crystal & symmetry & functional & result \\
\hline
TlMoF₄ & C2/c, No. 15 & r²SCAN+U & electron effective mass 0.59 m0 \\
GdYAg₂Se₄ & Cmm2, No. 35 & r2SCAN & maximum integrated spin magnetization within an atomic sphere 6.98 Bohr magnetons \\
LaAu₂Ga₂ & I4/mmm, No. 139 & r2SCAN & compression modulus 98 GPa \\
Mg₆Cu₁₆Si₇ & Fm3̄m, No. 225 & r2SCAN & average Bader volume of Mg 6.4 Å^3; average Bader volume of Cu 14.8 Å^3; average Bader volume of Si 16.2 Å^3 \\
InIr₄Te₈ & F4̄3m, No. 216 & r²SCAN+rVV10 & electronic density of states N(E_F) with SO coupling 0.44 per eV per atom \\
CaEuH2Cl2 & P4mm & r2SCAN & E_form -1.76 eV per atom \\
CaNi₂GeAs & I4mm, No. 107 & r2SCAN & size of the Ni NMR quadrupolar coupling C_Q 3.83 MHz; highest Ni NQR frequency 2.21 MHz; electric field gradient V_zz at Ge 10.6 ×10²¹ V/m²; Ge quadrupolar asymmetry parameter η_Q 0.00; size of the Ge NMR quadrupolar coupling C_Q 50.1 MHz; highest Ge NQR frequency 8.35 MHz \\
K₂Cr₂PuS₆ & C2/m, No. 12 & r2SCAN & V/N 23.8 Å^3/atom \\
Sr₂CaNbO₆ & C2/m, No. 12 & r2SCAN & mean Bader charge on strontium atoms 1.63 e; mean Bader charge on calcium atoms 1.57 e; mean Bader charge on niobium atoms 2.87 e; mean Bader charge on oxygen atoms -1.28 e \\
LaCu2Sn & Pmmn & r2SCAN & Re ε_r at 633 nm wavelength -1.7; Im(ε) at 633 nm 14 \\
NpIClF & R3m, No. 160 & r²SCAN+rVV10 shifted to the HSE06 gap & static refractive index n(0) 1.97; ε_∞ 3.86; 589 nm refractive index 2.02; zero-frequency electronic birefringence Δn(0) 0.017; Δn at 589 nm 0.025; Abbe's number 25 \\
Zr4N3 & C2/m & r2SCAN & elastic stiffness constant C44 144 GPa; elastic stiffness constant C55 120 GPa; elastic stiffness constant C66 112 GPa; elastic stiffness constant C15 1.6 GPa; elastic stiffness constant C25 13.8 GPa; elastic stiffness constant C35 -3.0 GPa \\